Simulation summary

Task: estimate the DFT (r2SCAN) result for TaNb<sub>2</sub>VC<sub>4</sub> [P3m1] (on the lattice of TaNb2SiC4) (remark: without LO-TO splitting).
Answer: highest phonon wavenumber at q = 0 (without LO–TO splitting) 670 1/cm

Q: What does DFT (r2SCAN) give for SrCu<sub>2</sub> [Fd-3m]?
A: The mean density of states in a window of roughly ±0.2 eV centred on E<sub>F</sub> is 0.674 states/eV per atom and the orientationally averaged ρλ figure of merit is 26.51 10⁻¹⁶ Ω m².

Q: What does DFT (r2SCAN) give for IrAl<sub>3</sub> [P2/c]?
A: The mass per unit volume is 7.856 g/cm³, the average nearest-neighbor distance is 2.617 angstrom, the lattice parameter a is 4.594 angstrom, the cell parameter along the b axis is 5.378 angstrom, the cell length c is 4.935 angstrom and the conventional-cell β is 108.7 degrees.

Task: estimate the mBEEF result for ScAg<sub>2</sub>Ga<sub>2</sub> [I4/mmm] (on the lattice of YAg2Ga2) (remark: doubtful: a control may not isolate what it is meant to, or may not be quite as described).
Answer: mean density of states in a window of roughly ±0.2 eV centred on E<sub>F</sub> 0.528 states/eV per atom

Task: estimate the DFT (r2SCAN) result for Ba2TcH7 [Cm].
Answer: V/N 14.3 Å3/atom

Task: estimate the DFT (r2SCAN) result for GaB2As2Sb [P3m1].
Answer: hole effective mass (harmonic mean over directions) 0.177 m_0

Q: What does DFT (r2SCAN) give for LaScIr [P4/nmm]?
A: The formation energy is -0.78 eV atom⁻¹.

Q: What does MACE-MPA-0 (machine-learned potential) give for LiLa2CuO2Te2 [P-4m2]?
A: The bulk modulus is 65 GPa.

Task: estimate the DFT (LDA) result for Cd4SSeTe2 [R3m] (+1% biaxial strain in the (0001) plane, other dimensions held) (remark: doubtful: the gap is so narrow that the bands may be crossed or inverted).
Answer: calculated min. direct gap 0.064 eV

Task: estimate the MS0 result for niobium diphosphide [C2/m] (+1.2% uniaxial strain along [010]).
Answer: E<sub>strain</sub> 1.637 meV per atom and axial stress under uniaxial loading (tensile positive) 2.891 GPa

Q: What does r²SCAN+rVV10 give for WNi<sub>2</sub>Au [P4/mmm]?
A: The ρλ figure of merit for basal-plane transport is 7.786 10⁻¹⁶ Ω m² and the ρλ product along [001] is 10.35 10⁻¹⁶ Ω m².

Q: What does DD-r²SCANH give for ordered SbIn<sub>0.5</sub>Ga<sub>0.5</sub>S<sub>3</sub> [R3]?
A: The calculated bandgap is 1.56 eV.

Task: estimate the vdW-DF-cx result for NbTiN [P31m] (remark: doubtful: it includes the strain energy of another functional's geometry).
Answer: formation energy -1.43 eV atom⁻¹

Q: What does HSE03 give for MgMnCo<sub>2</sub> [P4/mmm] (remark: doubtful: it relaxed to a cell whose proportions differ from the given one's by over 8%)?
A: The bulk modulus is 67 GPa.

Task: estimate the MACE-MPA-0 (machine-learned potential) result for Sr<sub>2</sub>CuGa [R3m].
Answer: bulk modulus 19 GPa

Task: estimate the DFT (PBEsol) result for ordered Pd<sub>2</sub>Ge<sub>0.5</sub>Si<sub>0.5</sub> [P4/mmm].
Answer: elastic modulus C<sub>33</sub> 214.5 GPa, elastic modulus C<sub>44</sub> 42.34 GPa, free-carrier plasma energy averaged over all directions 6.685 eV, unscreened plasma energy in the basal plane 5.629 eV, intraband plasma energy for polarisation parallel to the c axis 8.407 eV and orientationally averaged ρλ figure of merit 11.08 10⁻¹⁶ Ω m²